First-principles data

LaMgSn in Pnma; DFT (r2SCAN); magnetization M 0.26 μB per atom